{"formula": "tetragonal CaY6ThON7", "sg": "P4/mmm, tetragonal", "xc": "r²SCAN+rVV10", "K_0 [GPa]": 167}